| crystal | space group | system | functional | remark | result | experiment |
|---|---|---|---|---|---|---|
| Ge₅Te₄Se | C2/m | - | r²SCAN+SOC | The undoped crystal's own electrons and holes change the coefficient by 10 μV/K or more up to 10¹⁸ per cm³ at 300 K, up to 10¹⁹ at 600 K and up to 10²⁰ at 900 K, and the second set's often at heavier doping and lower temperature too. Those values hang on the gap, and on giving electrons and holes the same relaxation time. r2SCAN usually makes a gap too narrow. HSE06 gives these bands a gap of 0.28 eV | undoped carriers of each sign (300 K) 5.1e+17 per cm³; undoped carriers of each sign (600 K) 6.1e+18 per cm³; undoped carriers of each sign (900 K) 2.8e+19 per cm³ | - |
| defect chalcopyrite zinc gallium telluride | - | - | HSE06+SOC | - | undoped Seebeck coefficient (900 K) -145 μV/K | - |
| SrPt₃Al₂ | P6/mmm | - | HSE06+SOC | - | undoped Seebeck coefficient (a, 300 K) 3 μV/K; undoped Seebeck coefficient (a, 600 K) 1 μV/K; undoped Seebeck coefficient (a, 900 K) -1 μV/K; undoped Seebeck coefficient (c, 300 K) 1 μV/K; undoped Seebeck coefficient (c, 600 K) 0 μV/K; undoped Seebeck coefficient (c, 900 K) -3 μV/K | - |
| CoFeF₄ | P2₁/c | - | r²SCAN+U | - | highest phonon frequency 530 cm-1; highest longitudinal phonon frequency at gamma 530 cm-1; mean phonon frequency 265 cm-1; Debye temperature of the mean phonon frequency 508 K; widest phonon gap 0 cm-1; zero point energy 49.2 meV/atom | - |
| strontium titanate | Imma | n-type carriers | HSE06+SOC | - | Seebeck coefficient at 600 K (doping 1e+18 per cm³) -698 μV/K; Seebeck coefficient at 600 K (doping 1e+19 per cm³) -500 μV/K; Seebeck coefficient at 600 K (doping 1e+20 per cm³) -306 μV/K; Seebeck coefficient at 600 K (doping 1e+21 per cm³) -132 μV/K | - |
| zinc sulfide | P3m1 | at 300 K | r2SCAN meta-GGA | - | lattice thermal conductivity 30 W/(m K); isotopically pure lattice thermal conductivity 33 W/(m K); lattice thermal conductivity in 100 nm grains 9.5 W/(m K); lattice thermal diffusivity 15 mm²/s; isochoric heat capacity 1.91 MJ/(m³ K); heat capacity weighted anharmonic linewidth percent of frequency 1.8 | ZnS (phase not stated): thermal conductivity = 27 W/(m K) (polycrystal, CVD, multispectral grade) |
| BaBOF₃ | P2₁/c | n-type carriers | r²SCAN+SOC | - | Seebeck coefficient at 900 K (doping 1e+18 per cm³) -646 μV/K; Seebeck coefficient at 900 K (doping 1e+19 per cm³) -450 μV/K; Seebeck coefficient at 900 K (doping 1e+20 per cm³) -269 μV/K; Seebeck coefficient at 900 K (doping 1e+21 per cm³) -149 μV/K | - |
| BaGeB₂S₆ | P1 | - | r2SCAN meta-GGA | - | largest shear thickness coupling k2 7.1 %; largest clamped film e31f 0.66 C/m²; largest harvesting figure 4.7 GPa | - |